Calculated properties

r2SCAN meta-GGA gives the neutral V$_{\mathrm{C}}$ defect in TiMnGaC [P$\bar{6}$m2] (32-atom cell) an average outward displacement of the defect's nearest neighbors of 0.033 Å and a maximum host-atom displacement of 0.059 Å.
DFT (PBEsol) predicts that a (11$\bar{2}$0) surface slab of TiV$_{2}$C$_{2}$ (about 7 Å thick (on the ordered crystal's own axes), with Zr for the outermost Ti) has an average nearest-neighbor distance ⟨d$_{NN}$⟩ of 1.972 Å, a thickness d from the bottommost to the topmost atom of 6.181 Å and a shortest interatomic distance between a substituted site and the remainder of the film of 2.192 Å.
r2SCAN meta-GGA predicts that the (100) surface of Zr2AlSi2 [Immm] (5.8 Å film) has a N(E) within ~0.2 eV of E$_{F}$ of 0.699 states/eV per atom.
DFT (PBEsol) predicts that a neutral Y vacancy (site 2 of 2) in Y3GeTe2 [Immm] (30-atom cell) has a N(E) within ~0.4 eV of E$_{F}$ of 0.264 states/eV per atom.
r2SCAN meta-GGA gives the (001) face of Y$_{4}$RhNi [C2/c] (7.6 Å film) a N(E) within ~0.2 eV of E$_{F}$ of 1.030 states/eV per atom.
r2SCAN meta-GGA gives PdPt5AlIn [Immm] an average volume per atom of 15.4 Å³ per atom.
TASK predicts that IrSbTe [P2$_{1}$3] has an orientationally averaged effective hole mass (harmonic average) of 0.271 m0.
r2SCAN meta-GGA gives a neutral Co-on-B antisite in LaFeCoB2 [I-4m2] (25-atom cell, from the pure elements) an E$_{f}$ of 2.97 eV.
MS1 gives the (100) face of Rb$_{2}$N$_{3}$I [P4/mbm] (9.3 Å film) (remark: doubtful: it includes the strain energy of another functional's geometry) a specific surface energy of 0.15 J/m².
PET-OMat-S (machine-learned potential) gives the Bi$_{\mathrm{Se}}$ defect in MgZnSeTe [R3m] (1 in 16) a substitutional energy of 3.06 eV.
r2SCAN meta-GGA predicts that Ba3Sc2O7 [I4/mmm] has a unit-cell edge length a of 4.172 Å and a unit cell dimension c of 21.67 Å.
DFT (PBEsol) predicts that the Co$_{\mathrm{Al}}$ defect in MnFe$_{2}$Al [I4/mmm] (1 in 8) has a unit-cell edge length a of 3.941 Å, a unit cell dimension c of 5.621 Å, a mean dopant-site bond length (CN = 8) of 2.397 Å and a volumetric strain based on volume per atom of -0.339 %.